DFT results

Q: What does HSE06 hybrid DFT give for Pb substituting for Mo in MoN (P3m1) (1 in 18)?
A: The electronic DOS in a window of about ±0.4 eV centered on the Fermi energy is 0.401 states/eV per atom.

Q: What does TM give for HfZrCrMn3 (R3m) (remark: doubtful)?
A: The electronic DOS in a window of about ±0.4 eV centered on the Fermi energy is 0.865 states/eV per atom, the spin polarization ratio near the Fermi energy is 18.01 % and the largest local magnetic moment (spin contribution) is 1.357 μ_B.

Q: What does PBEsol+D3 give for copper selenophosphate (P-43m)?
A: The electronic DOS in a window of about ±0.4 eV centered on the Fermi energy is 0.397 states/eV per atom.

Q: What does r2SCAN meta-GGA give for Hf3VSe6Te2 (Pm)?
A: The electronic DOS in a window of about ±0.4 eV centered on the Fermi energy is 0.324 states/eV per atom, the spin polarization ratio near the Fermi energy is 52.93 % and the largest local magnetic moment (spin contribution) is 1.656 μ_B.